* trigonal TiMoS₃Se (P3m1): HSE06+D3(BJ) DOS near EF (about ±0.2 eV) 0.180 states/eV per atom, GH 38.62 GPa, modulus of elasticity (Hill average) 96.28 GPa, elastic stiffness constant C11 206.3 GPa, elastic stiffness constant C12 60.40 GPa, elastic stiffness constant C13 13.10 GPa